Au₂Ca₃Sr₄(010) (C2/m), film thickness 4.1 Å by DFT-r2SCAN (remark: doubtful) → electronic DOS in a window of about ±0.2 eV centered on the Fermi energy 0.541 states/eV per atom
MnNi3 (I4/mmm), (100) surface, 5.3 Å film by DFT-r2SCAN → electronic DOS in a window of about ±0.2 eV centered on the Fermi energy 0.835 states/eV per atom, degree of spin polarisation around E_F -62.71 %, maximum local spin moment 4.077 μB
LaPt3Sb (I4mm) by r2SCAN+D3(BJ) → electronic DOS in a window of about ±0.2 eV centered on the Fermi energy 0.487 states/eV per atom
ZnPtSrBa(112̄0) (R3m), film thickness 8.9 Å by r2SCAN+SOC → electronic DOS in a window of about ±0.2 eV centered on the Fermi energy 0.511 states/eV per atom
Au₄HfSc(010) (C2/m), film thickness 5.3 Å by r2SCAN+SOC → electronic DOS in a window of about ±0.2 eV centered on the Fermi energy 0.686 states/eV per atom
WV₂TiN₂(100) (Imm2), film thickness 5.9 Å by DFT-r2SCAN → electronic DOS in a window of about ±0.2 eV centered on the Fermi energy 0.883 states/eV per atom
RuCaP(101) (P4/nmm), film thickness 10.4 Å by MS-PBEl → electronic DOS in a window of about ±0.2 eV centered on the Fermi energy 0.678 states/eV per atom
AlAu₂Ca₂, (100)-oriented film, ~15 Å thick, indexed on the ordered crystal's axes by DFT-PBEsol → electronic DOS in a window of about ±0.2 eV centered on the Fermi energy 0.517 states/eV per atom